Computed values

formula & case & functional & surface energy σ [J m⁻²] \\
\hline
antifluorite K2O(110) surface & 9.0 Å slab & r2SCAN+D3(BJ)-ATM & 0.48 \\